compound, space group, system, measured, functional, result
KH2S3, "P1, triclinic", -, -, r2SCAN+rVV10, formation energy -0.47 eV per atom
Sc2ZrTlP2S2, "R-3m, rhombohedral", (0001) surface plane, -, DFT (r2SCAN), adsorption energy of whole H2 in r2SCAN -0.06 eV
Ni3Si, "I-4, tetragonal", -, "Ni3Si (cubic, Pm-3m): density 7.9 g/cm³", DFT (r2SCAN), density 7.79 g/cm³; energy above competing phases 80 meV/atom; cohesive energy 5.01 eV/atom; states at Fermi level 0.62 per eV per atom
ZrMnFe, Imma, -, -, DFT (r2SCAN), mean energy of a set of vacancies 2.76 eV
ScHfMo3C5, "P6_3mc, hexagonal", (20-21) surface plane, -, DFT (r2SCAN), surface energy 2.64 J/m²
clinoferrosilite (FeSiO3), -, -, "formation enthalpy -2.4772 eV/atom (clinoferrosilite, 298.15 K)", r2SCAN+U, formation energy -2.48 eV per atom
U3V2O11(SeO4)3, "C2, monoclinic", -, -, r2SCAN+D4, bulk modulus 23 GPa
Zr2S, "Pnma, orthorhombic", -, -, r2SCAN+rVV10, shear modulus 68 GPa; Young's modulus 175 GPa